DFT results

- a-SiO2 with a surface OH coverage of 4.1 per nm², reaction O-H* + WCl5 → O-WCl4* + HCl at a full inhibitor layer of (dimethylamino)trimethylsilane (bound by SiMe3(NMe2) + H* → SiC3H9* + C2H7N; 2.8 per nm²), 1.45 nm² cell: r²SCAN+rVV10 (remark: one patch of a glass that a learned potential made; the slab has a lower form) Bader charge of the reacting O atom at the transition state -1.37 e, Bader charge of the reacting H atom at the transition state 0.49 e, Bader charge of the reacting W atom at the transition state 2.38 e, Bader charge of the reacting Cl atom at the transition state -0.46 e